Compound & Symmetry & lab value & Method & Result \\
\hline
monoclinic Mo1 Se6 V2 & C2/m & - & r²SCAN+rVV10 & highest spin moment in any atom-centred sphere 0.84 μB \\
orthorhombic Al1 Ge1 Mn1 & Amm2 & Al1 Ge1 Mn1 (Cu2Sb type, P4/nmm): ordered moment 1.7 μB (for Mn, M(I) site) & DFT (r2SCAN) & highest spin moment in any atom-centred sphere 2.51 μB; E(best non-AM order) − E(best AM order) -327 meV per magnetic atom \\
tetragonal Ba3 Cu2 Hg1 O6 & P4/mmm & - & r²SCAN+U & highest spin moment in any atom-centred sphere 0.55 μB \\
monoclinic Cd1 Cl5 In1 Mn1 & C2/c & - & r²SCAN+U+rVV10 & highest spin moment in any atom-centred sphere 4.34 μB \\